DFT results

| crystal | symmetry | theory | net magnetic moment μ [Bohr magnetons per atom] |
|---|---|---|---|
| hexagonal Zr₂Re₃Os | P6₃/mmc | DFT-PBE | 0.00 |
| hexagonal MoOs₂B | P6̄m2 | DFT (r2SCAN) | 0.00 |